Calculated properties

hybrid DFT (HSE06) run on a Si vacancy near the interface of pseudomorphic Si0.5Ge0.5 on Si(001), 4.8 Å into the Si from interface 1, at a site bonded to 4 Si (remark: one site in one model) finished: net spin moment (charge state +2) = 0.00 μB, shortest distance across the vacancy, Si-Si (charge state +2) = 3.85 Å
rev-vdW-DF2 on r2SCAN+rVV10 geometries run on one H2 molecule on free-standing graphene with a trivacancy, in its physisorption well (remark: the molecule can also react with the sheet) finished: net spin moment = 1 μB
hybrid DFT (HSE06) run on interstitial O near the Si(001)/Al2O3 interface, 0.6 Å into the Si from interface 2, the lower (001) face of Si against Al2O3, bonded to 2 Si at charge 0, bonded to 2 Al at charge -2 (remark: one site in one model) finished: net spin moment (charge state 0) = 0.00 μB, length of the O atom's shortest bond, to Si (charge state 0) = 1.626 Å, intrinsic atomic orbital (IAO) charge of the O atom (charge state 0) = -0.89 e
hybrid DFT (HSE06) run on interstitial H near the Si(111)/Si3N4 interface, 0.1 Å into the amorphous Si3N4 from interface 2, bonded to 1 N at charge +1, bonded to 1 Si at charge -1 (remark: one site in one model) finished: net spin moment (charge state 0) = 1 μB, length of the H atom's shortest bond, to Si (charge state 0) = 1.492 Å, intrinsic atomic orbital (IAO) charge of the H atom (charge state 0) = -0.13 e, largest Hirshfeld spin of one atom, on Si (charge state 0) = 0.44 μB
hybrid DFT (HSE06) run on an Al vacancy near the interface of SiO2 on the polar faces of Al0.25Ga0.75N, 1.4 Å into the Al0.25Ga0.75N from interface 2, the N face, (000-1), of Al0.25Ga0.75N against SiO2, at a site bonded to 4 N (remark: one site in one model) finished: net spin moment (charge state -2) = 1 μB, shortest distance across the vacancy, N-N (charge state -2) = 3.45 Å, largest Hirshfeld spin of one atom, on N (charge state -2) = 0.77 μB
hybrid DFT (HSE06) run on O vacancy with 2 H atoms added near the interface between orthorhombic HfO2(100) and amorphous SiO2, 0.3 Å into the orthorhombic HfO2 from interface 1 (remark: one site in one model) finished: net spin moment (charge state +2) = 0.00 μB
hybrid DFT (HSE06) run on N on Si's site with added H near the interface of HfO2 on Si(001), 2.1 Å into the Si from interface 1, the upper (001) face of Si against HfO2 (remark: one site in one model; its depth differs with its charge) finished: net spin moment (charge state +1) = 1 μB, largest Hirshfeld spin of one atom, on Si (charge state +1) = 0.12 μB
hybrid DFT (HSE06) run on H-decorated V_N near the interface between SiO2 and the polar GaN surfaces, 1.3 Å into the GaN from interface 1, the Ga face, (0001), of GaN against SiO2 (remark: one site in one model; its depth differs with its charge) finished: net spin moment (charge state +1) = 1 μB, length of the H atom's shortest bond, to Ga (charge state +1) = 1.531 Å, intrinsic atomic orbital (IAO) charge of the H atom (charge state +1) = -0.07 e, largest Hirshfeld spin of one atom, on Si (charge state +1) = 0.33 μB
hybrid DFT (HSE06) run on interstitial C near the interface of SiO2 on the polar faces of 4H-SiC (model 3), 0.6 Å into the amorphous SiO2 from interface 2, the C face, (000-1), of 4H-SiC against SiO2, bonded to 1 C + 1 O at charge +2, bonded to 1 C + 1 H + 1 O + 1 Si at charge -2 (remark: one site in one model) finished: net spin moment (charge state +1) = 1 μB, length of the C atom's shortest bond, to O (charge state +1) = 1.181 Å, intrinsic atomic orbital (IAO) charge of the C atom (charge state +1) = 0.23 e, largest Hirshfeld spin of one atom, on O (charge state +1) = 0.31 μB
hybrid DFT (HSE06) run on near-interface Si_Hf in an a-HfO2/a-In3GaZn2O8 stack, 1.5 Å into the amorphous HfO2 from interface 1, at a site bonded to 6 O (remark: one site in one model) finished: net spin moment (charge state 0) = 0.00 μB, length of the Si atom's shortest bond, to O (charge state 0) = 1.645 Å, intrinsic atomic orbital (IAO) charge of the Si atom (charge state 0) = 1.71 e
hybrid DFT (HSE06) run on an O vacancy near the interface of Al2SiO5 on GaN(0001), 3.0 Å into the amorphous Al2SiO5 from interface 1, the Ga face, (0001), of GaN against Al2SiO5, at a site bonded to 1 Al + 1 Si (remark: one site in one model) finished: net spin moment (charge state 0) = 0.00 μB, shortest distance across the vacancy, Si-Al (charge state 0) = 2.67 Å
hybrid DFT (HSE06) run on V_Ga-H complex near the interface of coherently strained Al0.25Ga0.75N on GaN(0001), 4.2 Å into the Al0.25Ga0.75N from interface 1, the Ga face, (0001), of GaN against Al0.25Ga0.75N (remark: one site in one model; the defect moves or rebonds away from this site) finished: net spin moment (charge state +3) = 1 μB, length of the H atom's shortest bond, to N (charge state +3) = 1.026 Å, intrinsic atomic orbital (IAO) charge of the H atom (charge state +3) = 0.29 e, largest Hirshfeld spin of one atom, on N (charge state +3) = 0.51 μB
hybrid DFT (HSE06) run on O vacancy in the near-interface region of SiO2 on strained Si0.75Ge0.25(110) (matched to Si), 0.3 Å into the amorphous SiO2 from interface 1, at a site bonded to 2 Si (remark: one site in one model) finished: net spin moment (charge state -1) = 1 μB, shortest distance across the vacancy, Si-Si (charge state -1) = 4.04 Å, largest Hirshfeld spin of one atom, on Si (charge state -1) = 0.57 μB
hybrid DFT (HSE06) run on In vacancy near the heterointerface of In0.5Ga0.5As grown pseudomorphically on InP(001), 2.2 Å into the In0.5Ga0.5As from interface 1, at a site bonded to 4 As (remark: one site in one model; the defect moves or rebonds away from this site) finished: net spin moment (charge state +2) = 1 μB, shortest distance across the vacancy, As-As (charge state +2) = 2.48 Å, largest Hirshfeld spin of one atom, on In (charge state +2) = 0.23 μB
hybrid DFT (HSE06) run on C on O's site with added H near the interface of amorphous Al2O3 on amorphous InGa3Zn2O8, 1.0 Å into the amorphous InGa3Zn2O8 from interface 1 (remark: one site in one model; its depth differs with its charge) finished: net spin moment (charge state +5) = 0.00 μB
hybrid DFT (HSE06) run on interstitial O near the interface of HfO2 on GaN(0001), 4.4 Å into the amorphous HfO2 from interface 2, the N face, (000-1), of GaN against HfO2, bonded to 3 Hf + 1 O at charge 0, bonded to 4 Hf at charge -2 (remark: one site in one model) finished: net spin moment (charge state -2) = 0.00 μB, length of the O atom's shortest bond, to Hf (charge state -2) = 2.050 Å, intrinsic atomic orbital (IAO) charge of the O atom (charge state -2) = -0.74 e
DFT (r2SCAN) run on an extra Ca atom in amorphous Al3O3N, charge 0, mean over cells' lowest sites (remark: a learned potential made the glass) finished: net spin moment = 0.0 μB
hybrid DFT (HSE06) run on tin substituting for gallium near the interface of amorphous SiO2 on amorphous InGaZnO4, model 2, 6.3 Å into the amorphous InGaZnO4 from interface 1, at a site bonded to 4 O (remark: one site in one model) finished: net spin moment (charge state +1) = 0.00 μB, length of the Sn atom's shortest bond, to O (charge state +1) = 1.979 Å, intrinsic atomic orbital (IAO) charge of the Sn atom (charge state +1) = 1.72 e
hybrid DFT (HSE06) run on interstitial H near the interfaces of the HfO2/SiO2 stack on Si(001), 1.3 Å into the amorphous HfO2 from interface 3, the second interface of SiO2 with HfO2, bonded to 1 O at charge +1, bonded to 2 Hf at charge -1 (remark: one site in one model) finished: net spin moment (charge state +1) = 0.00 μB, length of the H atom's shortest bond, to O (charge state +1) = 0.976 Å, intrinsic atomic orbital (IAO) charge of the H atom (charge state +1) = 0.39 e
hybrid DFT (HSE06) run on a Si vacancy near the interface of Al2O3 on 4H-SiC(0001), 5.9 Å into the 4H-SiC from interface 1, the Si face, (0001), of 4H-SiC against Al2O3, at a site bonded to 4 C (remark: one site in one model) finished: net spin moment (charge state -3) = 1 μB, shortest distance across the vacancy, C-C (charge state -3) = 3.34 Å, largest Hirshfeld spin of one atom, on C (charge state -3) = 0.55 μB
hybrid DFT (HSE06) run on O_i point defect near the interface of a-Al2O3 on a-InGaZnO4, 1.5 Å into the amorphous InGaZnO4 from interface 2, bonded to 1 In + 2 O at charge +2, bonded to 1 Al + 1 Ga + 1 In + 1 Zn at charge -2 (remark: one site in one model) finished: net spin moment (charge state +1) = 1 μB, length of the O atom's shortest bond, to O (charge state +1) = 1.299 Å, intrinsic atomic orbital (IAO) charge of the O atom (charge state +1) = -0.18 e, largest Hirshfeld spin of one atom, on O (charge state +1) = 0.47 μB
HSE06+D3(BJ) run on interstitial O near the interface of amorphous HfO2 on monolayer MoS2, 3.7 Å into the amorphous HfO2 from interface 2, bonded to 1 Hf + 1 O at charge +1, bonded to 3 Hf at charge -2 (remark: one site in one model; its depth differs with its charge) finished: net spin moment (charge state -2) = 0.00 μB, length of the O atom's shortest bond, to Hf (charge state -2) = 1.984 Å, intrinsic atomic orbital (IAO) charge of the O atom (charge state -2) = -0.75 e
hybrid DFT (HSE06) run on Ge vacancy near the interface of a HfO2/SiO2 bilayer on Si0.5Ge0.5(001) strained to match Si, 1.7 Å into the Si0.5Ge0.5 from interface 1, the upper (001) face of Si0.5Ge0.5 against SiO2, at a site bonded to 4 Si (remark: one site in one model) finished: net spin moment (charge state -2) = 0.00 μB, shortest distance across the vacancy, Si-Si (charge state -2) = 3.22 Å
hybrid DFT (HSE06) run on extra hydrogen atom in an interstitial position near the boundary between Al2O3 (amorphous) and In2O3(001) (bixbyite), 1.2 Å into the amorphous Al2O3 from interface 1, bonded to 1 O at charge +1, bonded to 2 In at charge -1 (remark: one site in one model) finished: net spin moment (charge state +1) = 0.00 μB, length of the H atom's shortest bond, to O (charge state +1) = 0.987 Å, intrinsic atomic orbital (IAO) charge of the H atom (charge state +1) = 0.37 e